1. aqueous Si-N bond scission in Si(OH)<sub>3</sub>-NH<sub>2</sub> (a cluster representing silicon nitride) by HF in the presence of H<sub>3</sub>O⁺, 3 further explicit waters, etchant at 1 mol/L, its parts already together, associative path: ωB97M-V/SMD//B3LYP-D4 (remark: this method missed its lab check; ωB97M-V's Si-N barriers are far below those from measured etch rates) gas-phase ΔE<sub>el</sub> part of the activation Gibbs energy at 25 °C 76.9 kJ/mol, solvation contribution to the Gibbs free energy of activation (implicit solvent, 25 °C) -37.9 kJ/mol, zero-point component ΔE<sub>ZPE</sub> of the Gibbs activation energy at 25 °C -10.8 kJ/mol, finite-temperature enthalpy correction to the Gibbs free energy barrier (without ZPVE) at 25 °C 2.5 kJ/mol, entropy correction (-TΔS) to the Gibbs activation energy at 25 °C -6.1 kJ/mol
2. Si-Ge bond oxidation in an aqueous medium with HO<sub>2</sub>⁻ as the oxidant (SiGe represented by a SiH(SiH<sub>3</sub>)<sub>2</sub>-GeH<sub>3</sub> cluster), 3 further explicit waters, etchant at 1 mol/L, multistep oxidation: ωB97M-V/SMD//B3LYP-D4 (remark: this method missed its lab check; ωB97M-V's barriers for Ge and SiGe are far above those from measured etch rates) gas-phase ΔE<sub>el</sub> part of the activation Gibbs energy at 25 °C -83.0 kJ/mol, solvation contribution to the Gibbs free energy of activation (implicit solvent, 25 °C) 77.9 kJ/mol, zero-point component ΔE<sub>ZPE</sub> of the Gibbs activation energy at 25 °C 2.8 kJ/mol, finite-temperature enthalpy correction to the Gibbs free energy barrier (without ZPVE) at 25 °C 2.1 kJ/mol, entropy correction (-TΔS) to the Gibbs activation energy at 25 °C 50.1 kJ/mol
3. silicon–carbon bond cleavage by HF under aqueous conditions for SiC or SiCO modeled as the cluster Si(CH<sub>2</sub>SiH<sub>3</sub>)<sub>2</sub>(OH)-CH<sub>2</sub>SiH<sub>3</sub>, 3 further explicit waters, etchant at 1 mol/L, dissociative path: ωB97M-V/SMD//B3LYP-D4 (remark: this method missed its lab check) gas-phase ΔE<sub>el</sub> part of the activation Gibbs energy at 25 °C 95.8 kJ/mol, solvation contribution to the Gibbs free energy of activation (implicit solvent, 25 °C) 1.0 kJ/mol, zero-point component ΔE<sub>ZPE</sub> of the Gibbs activation energy at 25 °C 0.3 kJ/mol, finite-temperature enthalpy correction to the Gibbs free energy barrier (without ZPVE) at 25 °C 0.4 kJ/mol, entropy correction (-TΔS) to the Gibbs activation energy at 25 °C 51.7 kJ/mol
4. H<sub>3</sub>PO<sub>4</sub>-induced Si–O bond scission in Si(CH<sub>3</sub>)(OH)<sub>2</sub>–OSiH<sub>3</sub> (low-k OSG cluster model) in water, 3 further explicit waters, etchant at 1 mol/L, associative path: ωB97M-V/SMD//B3LYP-D4 (remark: this method missed its lab check) gas-phase ΔE<sub>el</sub> part of the activation Gibbs energy at 25 °C -39.8 kJ/mol, solvation contribution to the Gibbs free energy of activation (implicit solvent, 25 °C) 60.3 kJ/mol, zero-point component ΔE<sub>ZPE</sub> of the Gibbs activation energy at 25 °C 4.7 kJ/mol, finite-temperature enthalpy correction to the Gibbs free energy barrier (without ZPVE) at 25 °C -4.6 kJ/mol, entropy correction (-TΔS) to the Gibbs activation energy at 25 °C 64.7 kJ/mol